DFT results

Within rev-vdW-DF2, the TS for inward diffusion of H at Cu(110) (H at 1.8 at./nm², between its strongest binding sites on the surface and within 2.15 Å below it) is found to have a largest displacement of a host atom of 0.19 Å and a strain energy of the host lattice of 0.22 eV. Within transition-state theory with Eckart tunneling on PBE0-D3(BJ)//ωB97X-D3(BJ), the gas-phase reaction Ru(EtCp)(dmpd) + Si(OH)4 → Ru(OSi(OH)3)(dmpd) + EtCpH (second reactant: a molecular model of a silanol, in a model with no Si-H; surface modeled: silica; EtCpH: 1-ethylcyclopentadiene, dmpd: 2,4-dimethylpentadienyl) (remark: not checked against measurements; part of the path wasn't followed, so the barrier may be higher) is found to have a log10 of the rate constant in cm³ molecule⁻¹ s⁻¹ (100 °C, high-pressure limit) of -35.6, a log10 of the rate constant in cm³ molecule⁻¹ s⁻¹ (200 °C, high-pressure limit) of -31.3, a log10 of the rate constant in cm³ molecule⁻¹ s⁻¹ (300 °C, high-pressure limit) of -28.6 and a log10 of the rate constant in cm³ molecule⁻¹ s⁻¹ (400 °C, high-pressure limit) of -26.7. Hf(NEtMe)4 adsorbed on β-Si3N4(0001) with 6.0 NH2 and 6.0 NH per nm² (undissociated, 0.67 molecules/nm²) was studied in r2SCAN+rVV10, where its net Bader charge on the adsorbate equals 0.01 e and its vacuum level shift on adsorption equals -0.10 eV. Within r2SCAN, a Ga atom (bonded to 4 O; 3.52 Å from the defect) at interstitial H (charge +1; as a hydroxyl; nearest metals Ga at 2.3 Å, Ga at 2.4 Å, Zn at 2.4 Å, Ga at 2.7 Å and Ga at 2.8 Å) in amorphous GaZnO_x (Ga/Zn = 5/1) (remark: such values missed their lab check; a learned potential made the glass) is found to have a quadrupole coupling C_Q of ⁷¹Ga of 14.9 MHz and a field-gradient asymmetry η of 0.55. TiO2:Al (rutile, 4 Al_Ti + 2 V_O in 12 f.u.) (lowest-energy config. found, stress σ = 0) was studied in LDA (remark: not checked against measurements), where its energy relative to 0.667 rutile TiO2 + 0.167 corundum Al2O3 equals 287.9 meV per formula unit. Within rev-vdW-DF2, an adlayer of TiCp on Al-terminated γ-TiAl(110) (1.37 nm² cell) (remark: not checked against measurements; at best metastable in rev-vdW-DF2; a forced packing, past saturation) is found to have a mean formation energy per adsorbate (5.8 per nm², against Ti(s), CH4(g) and H2(g)) of 5.27 eV. Within LDA, zinc- and germanium-codoped wurtzite AlN, with 4.17% and 4.17% of cation sites occupied, respectively (zero external stress, random alloy modelled by one Al44Zn2Ge2N48 SQS) is found to have a longitudinal sound speed along c at open circuit of 10.57 km/s. The recoil ejection of Al from the surface of bare Al(100) surface (one recoil event of 4.473 eV, momentum normal to the surface and toward the vacuum, outermost Al held to the surface by 8 Al–Al bonds, 1.27 nm² cell at 0 K) was studied in r2SCAN molecular dynamics, where its gain in potential energy (at 9.34 fs) equals 0.26 eV, its gain in potential energy (at 19.43 fs) equals 0.77 eV, its gain in potential energy (at 28.42 fs) equals 1.23 eV, its gain in potential energy (at 40.16 fs) equals 1.83 eV, its gain in potential energy (at 53.35 fs) equals 2.43 eV and its gain in potential energy (at 65.9 fs) equals 2.92 eV. gaseous SiFCl2Br (name: bromodichlorofluorosilane) was studied in B2GP-PLYP-D3(BJ)//ωB97X-D3(BJ), where its vertical ionization energy equals 11.47 eV and its adiabatic ionization energy equals 11.03 eV. Within HSE06 on r2SCAN geometries, an O atom (bonded to 2 Ga and 1 Zn; 3.08 Å from the defect) at an O vacancy holding one H (charge +1; as H on metal; the missing O was bonded to 3 Ga; nearest metals Ga at 1.8 Å, Ga at 2.0 Å, Ga at 2.3 Å, Zn at 3.2 Å and Ga at 3.3 Å) in amorphous GaZnO_x (Ga/Zn = 2/1) (remark: such values missed their lab check; a learned potential made the glass) is found to have a quadrupole coupling C_Q of ¹⁷O of 4.86 MHz. the gas-phase reaction Zn(NMe2)2 + H2O → Zn(NMe2)(OH) + HNMe2 was studied in PBE0-D3(BJ), where its magnitude of the transition state's imaginary frequency equals 923 cm-1, its O-H distance in the transition state (breaking bond) equals 1.168 Å, its Zn-N distance in the transition state (breaking bond) equals 1.944 Å, its N-H distance in the transition state (forming bond) equals 1.355 Å and its Zn-O distance in the transition state (forming bond) equals 2.090 Å. Within ωB97M-V/SMD//B3LYP-D4, the 3rd TS for Si-O cleavage with NH2O⁻(aq) as the etching species and the Si(OSiH3)F2-OSiH3 cluster standing in for SiO2 (3 further explicit waters, etchant at 1 mol/L, associative path; at this point: Si-O breaks) is found to have a Si-O Wiberg bond order (bond to the leaving group) of 0.10, an intrinsic atomic orbital charge on the central Si of 1.93 e and an intrinsic atomic orbital charge on the leaving O of -1.04 e. polar orthorhombic (Pca21) ZrO2 with Gd on 12.5% of the cation sites and Nb on 12.5% of the cation sites (stress-free, one quasi-random Zr24Gd4Nb4O64 cell, uniform polarization reversal with oxygen crossing the cation planes, through Pbcm) was studied in LDA (remark: the same calculation in r2SCAN+rVV10 missed its lab check; real films switch at far lower fields), where its intrinsic coercive field from the path's steepest slope (forward) equals 13.6 MV/cm and its intrinsic coercive field from the path's steepest slope (backward) equals 14.5 MV/cm. An ordered monolayer of the thiol C12H23F3S (R-SH → RS* + H*, R = 12,12,12-trifluorododecyl, H* on a surface anion) on bare monoclinic WO3(001) (3.69 molecules per nm², 2 per cell) was studied in rev-vdW-DF2 (remark: this kind of calculation missed its lab check; such changes were mostly too negative; protons moved, so the layer isn't quite the equation's product), where its change in work function on coating (the step in the vacuum level, with no band bending) equals 0.13 eV. Within r2SCAN, Si on C's site next to interstitial C in C in Fd-3m (charge -2, Cs symmetry, local vibrational mode: the highest of 2, mainly a stretch of C-C) is found to have a share of the mode's kinetic energy (on the defect's C) of 0.57, a share of the mode's kinetic energy (on a C 1.32 Å from the defect's C) of 0.37, a share of the mode's kinetic energy (on a C 1.38 Å from the defect's C) of 0.04 and an angle of the motion from a ⟨100⟩ direction (for the defect's C) of 25 degrees. A random distribution of rhodium vacancies in RhAl (rhodium aluminide) in Pm-3m, no. 221 (11.8 defects per 100 lattice sites, i.e. 24% of the Rh sublattice) was studied in PBEsol, where its root-mean-square displacement of the atoms from their lattice sites equals 0.08 Å and its largest principal strain against the perfect crystal at equal volume (in any cell, uncertain by up to 2 points) equals 0.4 %. an isolated neutral Ni–Br atom pair (lowest-lying state found, measured from the free-atom dissociation limit) was studied in scalar-relativistic ωB97M-V (remark: not checked against measurements), where its interaction energy (2 Å apart) equals -3.105 eV. gaseous SnCl3(OiPr) (name: trichloro(isopropoxo)tin) was studied in PBE0-D3(BJ)//ωB97X-D3(BJ) (remark: not checked against measurements; the ion is at best metastable), where its adiabatic ionization energy equals 9.47 eV. pseudomorphic copper on iridium (111) (3 monolayers) was studied in r2SCAN+rVV10, where its work function equals 4.51 eV, its shortest distance from the first layer to substrate Ir equals 2.62 Å, its Bader charge per atom of the first layer equals 0.14 e, its magnitude of the top layer's Hirshfeld spin moment per atom equals 0.00 μB and its top layer's d-band centre relative to the Fermi level equals -2.35 eV. sphalerite-structure AlN:(Ca,V) with 25 at.% Ca and 12.5 at.% V relative to all cations (zero external stress, random alloy modelled by one Al30Ca12V6N48 SQS) was studied in r2SCAN (remark: not checked against measurements), where its lattice constant a equals 4.588 Å. Within B2GP-PLYP-D3(BJ)//ωB97X-D3(BJ), gaseous La(tBu)Cl2 (name: (tert-butyl)dichlorolanthanum) (remark: not checked against measurements) is found to have a vertical ionization energy of 7.74 eV, an adiabatic ionization energy (the cation is rearranged) of 6.94 eV, a vertical electron affinity of 0.93 eV, an adiabatic electron affinity of 1.04 eV and an anion vertical detachment energy of 1.11 eV. Within RPBE//rev-vdW-DF2, the reaction HfCl4* + Si* → HfCl3* + SiCl* on Si-terminated HfSi(210) (axes b < c < a) (remark: the barrier may be too low, as DFT didn't follow the whole path) is found to have an activation barrier from the separately adsorbed reactants of 1.53 eV. aqueous-phase scission of the germanium–silicon bond in GeH2(SiH3)-SiH3 (a molecular model for SiGe) by NH3 (3 additional explicit water molecules, 1 M etchant, direct pathway without adduct formation) was studied in ωB97M-V/SMD//B3LYP-D4 (remark: this method missed its lab check; no saddle was found, so a constrained structure stands in for it), where its electronic energy of the first transition state relative to the separated reactants (Ge-N forms and Ge-Si breaks) equals 114.0 kJ/mol. Within scalar-relativistic r2SCAN, an isolated neutral Na–Fe atom pair (best candidate found for the electronic ground state) is found to have a highest occupied orbital energy (1 Å apart) of -2.97 eV, a highest occupied orbital energy (1.1 Å apart) of -2.71 eV, a highest occupied orbital energy (1.2 Å apart) of -2.85 eV, a highest occupied orbital energy (1.3 Å apart) of -2.86 eV, a highest occupied orbital energy (1.4 Å apart) of -3.69 eV and a highest occupied orbital energy (1.5 Å apart) of -3.67 eV.